Simulation summary

PET-OMat-S (machine-learned potential) gives a (110)-oriented chalcopyrite-type GeP2Zn surface (7.8 Å film) a surface energy of 0.74 J/m².
PBEsol gives Bi2STe2 (R3m) an electron effective mass of 0.13 mₑ.